Computed values

DFT (r2SCAN) run on Ge-substituted InP (F-43m, In-site dopant fraction 6.25%, dopant concentration 1.2×10²¹ cm⁻³), ordered neutral dopants, r2SCAN+rVV10 lattice parameters of the pristine host, spin-orbit coupling neglected (remark: not checked against measurements; its carriers are neither clearly free nor bound; the conduction band edge is ill-defined) finished: dopant-induced energy shift of the lowest level arising from conduction-band-edge splitting in the majority-spin channel = -0.315 eV, spectral weight of the lowest sublevel of the split conduction band edge (majority spin) = 83 %, energy shift upon doping of the second-lowest majority-spin level of the split conduction band minimum = 0.869 eV, spectral weight of the second-lowest level into which the conduction band edge splits (majority spin) = 15 %
rev-vdW-DF2 run on the reaction Ru(CH2CHCHCH2)(PhEt)* → Ru(cyclo[C(CHCH3)CHCHCHCHCH])(CH2CHCHCH2)* + H* on Ru(10-11), PhEt: ethylbenzene (remark: this method puts whole depositions too far uphill; a bond is so stretched that an adsorbate may be little more than its pieces) finished: reaction energy for separately adsorbed reactants and products = -0.62 eV
transition-state theory on rev-vdW-DF2//r²SCAN+rVV10 run on amorphous Al2O3 with 7.2 OH per nm², benzotriazole adsorbed, 1.11 nm² cell, gas at 10 Pa (remark: not checked against measurements; includes a surface proton's move; one patch of a glass that a learned potential made; the slab has a lower form) finished: log10 of the equilibrium fractional coverage by the intact molecule at 250 °C, ignoring reactions = -1.5
transition-state theory on rev-vdW-DF2//r²SCAN+rVV10 run on bare W(110), reaction Hf(NMe2)4 → C8H23HfN4* + H* (by C-H scission; Hf(NMe2)4 = tetrakis(dimethylamido)hafnium) at a full inhibitor layer of methoxytrimethylsilane (bound by SiMe3(OMe) → SiC4H11O* + ½ H2; 2.7 per nm²), less one molecule per cell,, 1.48 nm² cell, gas at 10 Pa (remark: not checked against measurements; with estimated vibrations) finished: decadic logarithm of the reverse reaction rate constant, k in s⁻¹, at 250 °C = 1.3, log10 γ (γ = reaction probability per collision) at 250 °C = -7.7